First-principles data

trigonal Pd4CuIn5 (P3m1), +2% biaxial strain in the (0001) plane
functional: PBEsol
volume: 18.4 Å³ per atom